DFT results

Compound	System	Functional	Mean Bader charge of Ti [e]	Mean Bader charge of Hf [e]	Mean Bader charge of Zr [e]	Mean Bader charge of O [e]
titanium-doped Hf0.5Zr0.5O2, orthorhombic, space group Pbcn (No. 60), 12.5% cation-site doping	on a (001) polar-phase template at -2% epitaxial strain, in its own energetically favored orientation, one Hf14Zr14Ti4O64 quasirandom configuration	r2SCAN+rVV10	2.38	2.73	2.70	-1.34